Calculated properties

formula & symmetry & method & mean distance from the Zr site to its 4 nearest neighbours [Å] \\
\hline
NaHZr$_2$O$_5$ & #8 & r2SCAN+D3(BJ) & 2.043 \\
GeZr2O6 & C2 & PBE & 1.964 \\